First-principles data

According to PET-OMat-S (machine-learned potential), the LaCuNiGe₂ (100) surface [I4̄m2] (6.3 Å slab) has a surface energy σ of 1.21 J m⁻².
At the PET-OMat-S (machine-learned potential) level, the TaVSi (100) surface [P4/nmm] (8.8 Å slab) shows a surface energy σ of 2.74 J m⁻².
According to r²SCAN+D3(BJ), the MgZn₃O₄ (010) surface [P2₁/m] (7.5 Å slab) has a surface energy σ of 2.22 J m⁻².
At the PET-OMat-S (machine-learned potential) level, the (001) surface of HfW2TiO8 [Immm] (10.3 Å film) shows a surface energy σ of 0.97 J m⁻².
According to LDA, the Pd₃Te₂ (110) surface [Cmcm] (3.7 Å slab) (remark: doubtful: it includes the strain energy of another functional's geometry) has a surface energy σ of 1.06 J m⁻².
According to optB88-vdW, the HfIrSn (110) surface [F4̄3m] (11.1 Å slab) (remark: doubtful: it includes the strain energy of another functional's geometry) has a surface energy σ of 1.73 J m⁻².
According to PBEsol, the Ir₂MnTe₆ (010) surface [C2/m] (4.0 Å slab) has a surface energy σ of 0.78 J m⁻².
According to HSE06, the Ag₇Cu₂ (100) surface [P1̄] (4.8 Å slab) (remark: doubtful: it includes the strain energy of another functional's geometry) has a surface energy σ of 1.01 J m⁻².
At the r²SCAN+SOC level, the Zr₂IrP (001) surface [P2₁/m] (7.1 Å slab) (remark: doubtful: it includes the strain energy of another functional's geometry) shows a surface energy σ of 1.83 J m⁻².
At the HSE06 level, the TiTa₂ (110) surface [I4/mmm] (7.0 Å slab) (remark: doubtful: it includes the strain energy of another functional's geometry) shows a surface energy σ of 2.36 J m⁻².
According to r2SCAN, the Ti₂WB₂ (100) surface [P4/mbm] (6.0 Å slab) has a surface energy σ of 3.51 J m⁻².
At the r2SCAN level, the (11-20) surface of BaCu2Se2 [P-3m1] (6.3 Å film) shows a surface energy σ of 0.30 J m⁻².
At the HSE06 level, the La₃RhAg₂In₃ (101̄0) surface [P6̄2m] (19.5 Å slab) (remark: doubtful: it includes the strain energy of another functional's geometry) shows a surface energy σ of 0.78 J m⁻².
According to PBEsol, the HfTi₂AlN (110) surface [Cmcm] (8.9 Å slab) has a surface energy σ of 2.53 J m⁻².
At the r²SCAN+SOC level, the Zr₄RuRh (101) surface [P4/mmm] (6.2 Å slab) (remark: doubtful: it includes the strain energy of another functional's geometry) shows a surface energy σ of 1.95 J m⁻².
According to vdW-DF, the (010) surface of NaO3 [Imm2] (13.5 Å film) (remark: doubtful: it includes the strain energy of another functional's geometry) has a surface energy σ of 0.69 J m⁻².